Calculated properties

Crystal	Case	Theory	Remark	ZPE(TS) − ZPE(IS) [eV]	Preexponential factor A at 300 °C [s⁻¹]
inward migration of F at the Ni-terminated (100) surface of δ-Ni<sub>2</sub>Si	axes b < a < c, 1.9 F atoms/nm², from its most stable site on the surface to that up to 2.15 Å deep	rev-vdW-DF2	not checked against measurements; rough, as the saddle is mainly a motion of other atoms; the saddle leads to a state with a displaced host atom	-0.01	1.2e+12